{"formula": "tetragonal LaRh2B2N", "sg": "I4/mmm", "case": "neutral La vacancy defect, relative to the pure elements, supercell of 30 atoms", "xc": "GGA-PBEsol", "formation energy [eV]": 4.83}
{"formula": "hexagonal TaFeB4", "sg": "P6/mmm", "case": "(11-20)-oriented surface, 7.7 Å thin film", "xc": "GGA-PBEsol", "electronic DOS in a window of about ±0.2 eV centered on the Fermi energy [states/eV per atom]": 0.507, "spin polarization ratio near the Fermi energy [%]": -32.91, "largest single-site spin moment (m_max) [μ_B]": 1.297}
{"formula": "Hg4Zn2Se3Te3", "sg": "P3m1", "case": "Cu substituting for Zn (next to 4 Se), 1 in 6", "xc": "MACE-MPA-0 (machine-learned potential)", "substitution energy E_sub [eV]": 0.93}
{"formula": "monoclinic Ta2PdS6", "sg": "C2/m", "xc": "MS0", "electronic DOS in a window of about ±0.4 eV centered on the Fermi energy [states/eV per atom]": 0.089}
{"formula": "tetragonal LaRhAsF", "sg": "P4/nmm", "case": "(101)-oriented surface, 7.3 Å thin film", "xc": "OFR2", "ionization potential [eV]": 2.87}
{"formula": "tetragonal BaPdP", "sg": "I4_1md", "xc": "r²SCAN", "lattice parameter along the a axis [angstrom]": 4.436, "c lattice constant [angstrom]": 14.68, "ρ [g cm⁻³]": 6.315, "⟨d_NN⟩ [angstrom]": 2.731, "minimum nearest-neighbour distance [angstrom]": 2.457}
{"formula": "Zr2TiS6", "sg": "P-3m1", "case": "neutral Ti vacancy, 36-atom cell, from the pure elements", "xc": "r2SCAN+D3(BJ)", "formation energy [eV]": 8.20}
{"formula": "orthorhombic Hf2TiCu4Si4", "sg": "Immm", "xc": "DFT-LDA", "calculated energy band gap [eV]": 0.00}